DFT results

Q: What does transition-state theory on optB88-vdW//r²SCAN+rVV10 (no better than guessing on published processes) give for the initial uptake of tetrakis(dimethylamido)hafnium with no inhibitor on pristine Pt(111) compared to a-HfO2 with a surface OH density of 6.7 per nm² (at 10 Pa precursor) (remark: r2SCAN+rVV10 missed its lab check on sticking probabilities; first steps on ideal surfaces, not a film's selectivity; one patch of a glass that a learned potential made; this approach missed its lab check on selectivity; uptake on Pt(111) may be too high)?
A: The orders of magnitude by which uptake on Pt(111) is faster than on HfO2 at 150 °C is 0.0, the orders of magnitude by which uptake on Pt(111) is faster than on HfO2 at 250 °C is 0.0 and the orders of magnitude by which uptake on Pt(111) is faster than on HfO2 at 350 °C is 0.0.

Task: estimate the PBE0-D3(BJ)//ωB97X-D3(BJ) result for H⁻ production by DEA to gas-phase SeHF with SeF as the neutral fragment (remark: not checked against measurements).
Answer: 0 K thermochemical limit for the reaction 2.40 eV

Task: estimate the r²SCAN with semicore states result for an O atom (bonded to 2 In and 2 Zn at 1.98 to 2.16 Å) in amorphous In-Ga-Zn oxide (In:Ga:Zn = 3:1:2) (defect-free, quenched sample 4) (remark: such values missed their lab check; a learned potential made the glass).
Answer: ¹⁷O quadrupolar coupling constant C_Q -2.64 MHz

Q: What does r²SCAN+rVV10 give for the band of the umbrella of CH3 bonded to N (mixed with the antisymmetric deformation of CH3 bonded to N; 6 modes per cell) at the reacting site after the step N-H* + Hf(NMe2)4 → N-Hf(NMe2)3* + HNMe2 on AlN(10-10), with one NH2 on each top Al and one H on each top N (0.9 nm² cell) (remark: noisy force constants; the product may have lower forms)?
A: The minimum harmonic wavenumber among the band's modes is 1411 cm^-1 and the upper end of the band's harmonic frequency range is 1449 cm^-1.

Task: estimate the r²SCAN-D4//ωB97X-D3(BJ) result for the gas-phase dissociative electron attachment e⁻ + ZnMe(Me-amd) → Zn(Me-amd) + CH3⁻ (Me-amd: N,N'-dimethylacetamidinato) (remark: not checked against measurements).
Answer: 0 K thermochemical limit for the reaction 3.05 eV

Q: What does rev-vdW-DF2 give for an ordered monolayer of the phosphonic acid C11H25O4P (R-PO(OH)2 → RPO3H* + H*, R = 11-hydroxyundecyl, H* on a surface anion) on bare monoclinic HfO2(001) (3.79 molecules per nm², 1 per cell) (remark: not checked against measurements; includes a rearrangement of the surface)?
A: The reaction energy per molecule relative to the uncoated surface and gas-phase molecules (negative = favorable) is -4.36 eV and the area-normalized reaction energy with respect to the uncoated substrate and the vapor (negative values favorable) is -16.5 eV/nm².

Q: What does vdW-DF2 give for hexafluoroacetylacetone (enol) adsorbed on bare CoSi2(111), ending in a Si-Co-Si trilayer (non-dissociative adsorption, θ = 0.91 nm⁻²)?
A: The shortest bond from adsorbate O to surface Si is 1.75 angstrom.

Task: estimate the DFT-PBEsol result for anatase TiO2 co-doped with 1 Sc on Ti and 1 Cl on O sites per 8 formula units (space group P1, lowest-energy configuration sampled, fully relaxed at zero pressure, a ≤ b in the parent anatase frame, single domain, strain held fixed, 0 K) (remark: the same calculation in r2SCAN+rVV10 missed its lab check; functionals give different space groups; seems to include a switch that may be irreversible; the cell is polar, so this may be a frozen ferroelectric's response).
Answer: dielectric constant along b between fields of ±1 MV/cm 117, induced dipole moment per unit volume along b at 1 MV/cm (dielectrically stiffer sense) 5.51 μC/cm2, energy storage density at 1 MV/cm along b, in the stiffer direction 2.45 J/cm³, change in polarization on applying 1 MV/cm along the softer of the ±b directions 15.06 μC/cm2 and stored energy density ∫E dP from 0 to 1 MV/cm along b, on the softer side of the P–E curve 2.63 J/cm³

Task: estimate the r²SCAN with semicore states result for an O atom (bonded to 2 In and 1 Ga at 1.84 to 2.15 Å) in a-InGaZnO4 obtained at a quenching rate of 3 K ps⁻¹ (quenched, defect-free, sample ID 3) (remark: such values missed their lab check; a learned potential made the glass).
Answer: ¹⁷O quadrupolar coupling constant C_Q 5.21 MHz

Task: estimate the a collision-limit estimate on PBE0-D3(BJ) result for the gas-phase reaction SiH3F → SiH3 + F (remark: not checked against measurements).
Answer: log10 of an upper bound on the high-pressure rate constant in s⁻¹ at 200 °C -49.1, log10 of an upper bound on the high-pressure rate constant in s⁻¹ at 300 °C -37.5 and log10 of an upper bound on the high-pressure rate constant in s⁻¹ at 400 °C -29.3

Q: What does hybrid DFT (HSE06) give for Al on Si's site in α-quartz SiO2 (P3221) (in its lowest form at each charge) (remark: not checked against measurements)?
A: The relaxation volume for q = +1, E_F at the VBM is 10.0 Å³ and the V_rel (q = +1, E_F = CBM) is 26.8 Å³.

Task: estimate the r²SCAN+rVV10//rev-vdW-DF2 result for the reaction Ta((CH3)3CN)(CH3NCH2)(N(CH3)2)2* → Ta((CH3)3CN)(N(CH3)2)2* + CH3NCH2* on N-terminated ε-TaN(10-11) (remark: this method puts whole depositions too far uphill).
Answer: reaction energy E_rxn, non-interacting separate adsorbates -2.34 eV